At the GGA-PBE level, Sc substituting for Ta in TaNbC2 (P3m1) (1 in 9) shows a substitution energy of 0.74 eV.
According to r2SCAN+D3(BJ), a neutral Se vacancy (site 3 of 4) in NbMo3Se8 (Pmm2) (24-atom cell) has a mean outward shift of the defect site's first shell of neighbours of -0.030 Å and a largest shift of a host atom of 0.043 Å.